- monoclinic ordered Sr0.5Ca0.5SnTe2 (P2/m): r2SCAN+rVV10 electron mass (at 2° from a) 0.20 m_e, electron mass (along b) 0.23 m_e, electron mass (at 2° from the normal to the ab plane) 1.5 m_e
- C24H16Cl4Hg2N6 (P-1): r2SCAN+rVV10 electron mass (at 10° from a) 1.9 m_e, electron mass (at 19° from [110]) 11 m_e